DFT results

Task: estimate the PBE0-D3(BJ)//ωB97X-D3(BJ) result for the gas-phase dissociative electron attachment e⁻ + BHEt → BH + C2H5⁻ (remark: not checked against measurements).
Answer: Eth (thermochemical, 0 K) 4.10 eV

Q: What does CCSD(T)//ωB97X-D3(BJ) give for the gas-phase dissociation SiMe2(nBu) → SiMe(nBu) + CH3 (remark: not checked against measurements)?
A: The bond dissociation energy D_0 is 2.68 eV.

Task: estimate the DFT (r2SCAN) result for the 11 O atoms (those within 4 Å of the defect) at interstitial H (charge -1; as H on metal; nearest metals Zn at 1.7 Å, In at 2.0 Å, Zn at 3.0 Å, In at 3.0 Å and Zn at 3.5 Å) in amorphous 2:1:3 indium-gallium-zinc oxide (remark: not checked against measurements; a learned potential made the glass; usually not the lowest form at this charge; without the cell's charged background, about 0.2 eV higher per unit of positive charge).
Answer: average initial-state O 1s BE shift vs. the same atoms in the defect-free cell -0.13 eV

Q: What does r2SCAN with spin–orbit coupling + Boltzmann transport with a constant mean free path give for L12 Cu3Pd [Pm-3m] (r2SCAN lattice parameters and atomic positions) (remark: not checked against measurements)?
A: The transverse orbital magnetoresistance Δρ/ρ at Bλ = 100 T nm (averaged over three axes) is 1.1 %, the transverse orbital magnetoresistance Δρ/ρ at Bλ = 1000 T nm (averaged over three axes) is 17 %, the ordinary (orbital) longitudinal magnetoresistance averaged over three axes at a field–mean-free-path product of 100 T nm is 0.21 % and the ordinary (orbital) longitudinal magnetoresistance averaged over three axes at a field–mean-free-path product of 1000 T nm is 4.1 %.

Task: estimate the harmonic transition-state theory on RPBE//rev-vdW-DF2 result for *CH3CH(CH3)OH → *CH3CH(CH2)OH + *H over Ni(111).
Answer: log10(k1/s⁻¹), forward step, T = 200 °C 1.9, log10(k1/s⁻¹), forward step, T = 300 °C 3.6, log10(k1/s⁻¹), forward step, T = 400 °C 4.9, base-10 logarithm of the per-site reverse rate constant in s⁻¹ at 300 °C and unit coverages 7.6 and log10 of the fraction of gas-phase collisions with the surface that lead to reaction at 300 °C -14.1

Task: estimate the PBEsol on HSE06 geometries result for the mean line of the regular Si atoms inside the Si in a stack of ZrO2/SiO2 on a (001)-oriented silicon substrate (remark: one small model of the interface; the frozen core made Si's shifts 12% too large in test molecules).
Answer: atom-to-atom standard deviation σ of the Si 2p chemical shift (initial state) 0.07 eV

Task: estimate the DFT (r2SCAN) result for O vacancy in the vicinity of the a-InGaZnO4/a-SiO2 interface (at a depth of 0.7 Å in amorphous InGaZnO4 from interface 2, with 1 In, 1 Si and 1 Zn nearest neighbors) (remark: one site in one model; shallow levels aren't counted; a lower structure may be missing).
Answer: stable defect charge from VBM to CBM of amorphous InGaZnO4 2 e

Task: estimate the rev-vdW-DF2 result for BuNH2 adsorbed on TiN(111), with a full layer of O in the places of the next N (molecular adsorption, coverage 1.08 nm⁻²) (remark: an idealized termination; a bond of the surface opens).
Answer: shortest N-Ti bond length between adsorbate and surface 2.15 Å

Task: estimate the ωB97M-V//ωB97X-D3(BJ) result for gaseous Mo(NtBu)2H (name: bis(tert-butylimido)hydridomolybdenum) (remark: not checked against measurements; spin-contaminated; lacks the spin-orbit correction).
Answer: EA (vertical) 0.89 eV

Q: What does r2SCAN+rVV10 give for butanal adsorbed on amorphous SiO2 with 4.1 Si-CH3 per nm² (molecular adsorption, coverage 0.69 nm⁻²) (remark: one small patch, and a learned potential made the glass; at best metastable, as a reacted form is lower in r2SCAN+rVV10)?
A: The total Bader charge summed over the adsorbate atoms, net of nuclear charge is 0.00 e and the vacuum-level change caused by the adsorbate is 0.18 eV.

Q: What does r2SCAN + transition-state theory with r2SCAN vibrations give for TiSi2 [Fddd] (0.2 at.% excess Ti, axis setting a < b < c) (remark: this method missed its lab check on diffusion in compounds; leaves out a mechanism that could be faster; a lower path may exist)?
A: The activation energy for net-transport (non-tracer) diffusion of whole formula units along the c axis at 300 °C is 3.27 eV, the log10 Dc of whole formula units (Dc in cm²/s, net transport along c, not tracer) at 100 °C is -45.2, the log10 Dc of whole formula units (Dc in cm²/s, net transport along c, not tracer) at 300 °C is -29.8, the log10 Dc of whole formula units (Dc in cm²/s, net transport along c, not tracer) at 400 °C is -25.6, the frequency factor D0 for net mass transport of complete formula units along [001], not tracer diffusion is 0.08 cm²/s and the ΔV* of the net-transport diffusivity of whole formula units (not tracer), along c is 0.50 atomic volumes.

Q: What does r2SCAN+rVV10 give for a wurtzite Al0.67Sc0.33N(0001) film sandwiched between two Al(111) electrodes under short-circuit boundary conditions (8 cation planes thick, ordered alloy with zigzag chains of the rarer cation, fcc Al strained to fit the film, abrupt single-domain model, with 1 N removed and 1 O added for each outermost cation at its top interface, at the top electrode) (remark: this method missed its lab check; an electrode reconstructed; carriers spilled into the film in r2SCAN+rVV10, so barriers and fields reflect a pinned band edge, not the interface; includes any change in the interface's bonding)?
A: The electron barrier with polarization pointing away from the electrode minus that with it pointing toward the electrode is 1.10 eV, the n-type SBH difference between polarization states (away from minus toward the electrode, scaled to large film thickness) is 1.13 eV and the effective electrode screening length (λ_eff) is 0.047 Å.